First-principles data

At the HSE level, the complex formed by beryllium replacing aluminum and magnesium replacing aluminum (Be$_{Al}$–Mg$_{Al}$) in wurtzite AlN (q = 0, S = 1, approximate C1 symmetry) shows a total net spin on aluminum atoms of 0.01 electrons, a total net spin on beryllium atoms of 0.01 electrons, a total net spin on magnesium atoms of 0.03 electrons and a total net spin on nitrogen atoms of 1.95 electrons.
According to PBEsol on HSE06 geometries, the complex formed by hafnium replacing aluminum and lanthanum replacing aluminum (Hf$_{Al}$–La$_{Al}$) in sapphire (Al$_2$O$_3$) (defect charge +2, electron spin 1/2, point symmetry ~C1) has a total net spin on aluminum atoms of 0.00 electrons, a total net spin on hafnium atoms of 0.00 electrons, a total net spin on lanthanum atoms of 0.04 electrons and a total net spin on oxygen atoms of 0.96 electrons.